Calculated properties

amorphous Ta2O5 with 4.7 OH per 100 Å² of surface, reaction O-H* + MoO2Cl2 → O-MoO2Cl* + HCl, cell footprint 1.27 nm² by rev-vdW-DF2//r2SCAN+rVV10 (remark: r2SCAN+rVV10 missed its lab check on barriers; a higher saddle may lie on the way; a lower path may exist; a proton moves first, over the path's highest saddle; one patch of a glass that a learned potential made; the slab has a lower form) → transition-state energy of a proton's move on adsorption (relative to the separated reactants) -0.83 eV
amorphous HfO2 with 6.7 OH per 100 Å² of surface, reaction SiPh(OMe)3 → SiPh(OMe)2* + OMe* (SiPh(OMe)3 = trimethoxy(phenyl)silane), cell footprint 1.19 nm² by r2SCAN+rVV10 (remark: this method missed its lab check on barriers; a lower path may exist; a proton moves first, over the path's highest saddle; one patch of a glass that a learned potential made) → transition-state energy of a proton's move on adsorption (relative to the separated reactants) -1.15 eV